First-principles data

β-Si3N4(0001) surface with 6.0 NH2 and 6.0 NH groups per nm², Cl atom (in Cl3H3N2W; bonded to W; one of 3 alike) of the adsorbed product of the step N-WCl4* + N2H4 → N-WCl3(NHNH2)* + HCl (earlier: WCl5 binds at N-H and loses Cl as HCl), surface coverage 0.67 nm⁻² by r2SCAN ΔSCF on r2SCAN+rVV10 geometries (remark: not checked against measurements; the product may have lower forms) => EB(Cl 2p3/2) − EB(Cl 2p3/2, Cl bonded to H in HCl gas) -5.25 eV, Cl 2p3/2 CLS in the initial-state approximation, relative to Cl bonded to H in isolated HCl molecules -2.63 eV, Cl 2p3/2 core-level shift minus its initial-state part, relative to Cl bonded to H in gas-phase HCl -2.62 eV
bare MgO(100), Cl atom (in Cl3Ti; bonded to Ti; Cl-Ti 2.21 Å) of the adsorbed product of the step TiCl4 → TiCl3* + Cl*, coverage 0.71 per nm² by HSE06 ΔSCF on r2SCAN+rVV10 geometries (remark: not checked against measurements; the product may have lower forms) => EB(Cl 2p3/2) − EB(Cl 2p3/2, Cl bonded to Ti in TiCl4 gas) -2.75 eV
wurtzite ZnO(10-10) fluorinated to 11.9 F/nm², Cl atom (bonded to Hf, and to Zn of the surface) of intact adsorbed HfCl4, surface coverage 0.75 nm⁻² by PBEsol ΔSCF on r2SCAN+rVV10 geometries (remark: not checked against measurements; the surface is metastable, as it has a lower form; at best metastable, as a reacted form is lower; a bond of the surface opens) => EB(Cl 2p3/2) − EB(Cl 2p3/2, Cl bonded to Hf in HfCl4 gas) -0.45 eV
surface-hydroxylated m-HfO2(-111) (2.3 OH_t and 2.3 OH_br per nm²), Cl atom (bonded to Si; accepting an H bond from O) of intact adsorbed SiMeCl3, surface coverage 0.76 nm⁻² by r2SCAN ΔSCF on r2SCAN+rVV10 geometries (remark: not checked against measurements; at best metastable, as a reacted form is lower) => core-level Cl 2p3/2 binding-energy shift (relative to Cl bonded to Si in gaseous SiMeCl3) -2.23 eV, initial-state part of the Cl 2p3/2 shift (relative to Cl bonded to Si in gaseous SiMeCl3) -0.96 eV, final-state (screening) part of the Cl 2p3/2 shift (relative to Cl bonded to Si in gaseous SiMeCl3) -1.27 eV
OH- and H-passivated Ge(100)-2×1 (one of each per dimer, OH lining one side of the row and H the other), Cl atom (bonded to Ge of the surface) of reacted BCl3 (split into BCl2HO (with OH from the slab, with no bond to the surface) and Cl (on Ge)), surface coverage 0.78 nm⁻² by r2SCAN ΔSCF on r2SCAN+rVV10 geometries (remark: not checked against measurements; other products may be lower) => EB(Cl 2p3/2) − EB(Cl 2p3/2, Cl bonded to B in BCl3 gas) -3.59 eV, Cl 2p3/2 CLS in the initial-state approximation, relative to Cl bonded to B in isolated BCl3 molecules -1.01 eV, Cl 2p3/2 core-level shift minus its initial-state part, relative to Cl bonded to B in gas-phase BCl3 -2.58 eV
adsorbate-free Al (111) facet, Cl atom (bonded to Ta; Cl-Ta 2.43 Å) of intact adsorbed TaCl5, surface coverage 0.91 nm⁻² by PBEsol ΔSCF on r2SCAN+rVV10 geometries (remark: not checked against measurements) => ΔEB(Cl 2p3/2) + Φ(adsorbate-free surface), relative to the average over 5 Cl bonded to Ta in gaseous TaCl5 -3.59 eV
amorphous Ta2O5 with 4.7 OH per nm², Cl atom (in AlCl2; bonded to Al; accepting an H bond from O) of the adsorbed product of the step O-H* + AlCl3 → O-AlCl2* + HCl, coverage 0.79 per nm² by HSE06 ΔSCF on r2SCAN+rVV10 geometries (remark: not checked against measurements; one small patch, and a learned potential made the glass; the surface is metastable, as it has a lower form; the product may have lower forms) => EB(Cl 2p3/2) − EB(Cl 2p3/2, Cl bonded to Al in AlCl3 gas) -3.28 eV
bare Ir(111), Cl atom (bonded to W) of intact adsorbed WCl5, coverage 0.98 per nm² by RPBE ΔSCF on r2SCAN+rVV10 geometries (remark: not checked against measurements; a charge-transfer final state, so the main line may lie higher) => Cl 2p3/2 BE shift (after adding the work function of the surface without adsorbates, reference: Cl attached to H in HCl vapor) -4.28 eV
Si0.5Ge0.5(100)-(2×1) with the dangling bond of every dimer atom saturated by one Cl, Cl atom (bonded to Si of the surface) of reacted ClF3 (split into Cl (on Si) and 3 × F (on Si)), surface coverage 0.82 nm⁻² by PBEsol ΔSCF on r2SCAN+rVV10 geometries (remark: not checked against measurements; one random arrangement of the alloy; other products may be lower) => Cl 2p3/2 CLS relative to Cl coordinated to 3 F in an isolated ClF3 molecule -7.29 eV
bare GaN(10-10) surface, Cl atom (bonded to Si; Cl-Si 2.03 Å) of intact adsorbed Si2Cl6, surface coverage 1.01 nm⁻² by r2SCAN ΔSCF on r2SCAN+rVV10 geometries (remark: not checked against measurements; partly dissociated, with a bond stretched by over 18%; at best metastable, as a reacted form is lower) => EB(Cl 2p3/2) − EB(Cl 2p3/2, Cl bonded to Si in Si2Cl6 gas) -1.16 eV, Cl 2p3/2 CLS in the initial-state approximation, relative to Cl bonded to Si in isolated Si2Cl6 molecules 0.06 eV, Cl 2p3/2 core-level shift minus its initial-state part, relative to Cl bonded to Si in gas-phase Si2Cl6 -1.22 eV
(2×2)-O_hcp/Ru(0001) at θ_O = 0.25, Cl atom (bonded to W, and to Ru of the surface; one of 2 alike) of intact adsorbed WCl5, surface coverage 0.99 nm⁻² by r2SCAN ΔSCF on r2SCAN+rVV10 geometries (remark: not checked against measurements) => Cl 2p3/2 BE shift (after adding the work function of the surface without adsorbates, reference: Cl attached to H in HCl vapor) -3.76 eV, Cl 2p3/2 BE shift, initial-state part (adsorbate-free surface WF added, reference: Cl bonded to H in gas-phase HCl) 0.53 eV, Cl 2p3/2 BE shift due to final-state effects, referenced to Cl bound to H in HCl vapor (WF of the adsorbate-free surface added to the BE) -4.29 eV
bare NiSi (010) substrate (Pnma axes, b < a, c), Cl atom (bonded to Si of the surface) of reacted NbCl5 (split into Cl3Nb (on Ni and Si), Cl (on Si) and Cl (on Ni and Si)), surface coverage 0.89 nm⁻² by PBEsol ΔSCF on r2SCAN+rVV10 geometries (remark: not checked against measurements; the thin slab distorts; the surface is metastable, as it has a lower form; other products may be lower) => ΔEB(Cl 2p3/2) + Φ(adsorbate-free surface), relative to the average over 5 Cl bonded to Nb in gaseous NbCl5 -2.72 eV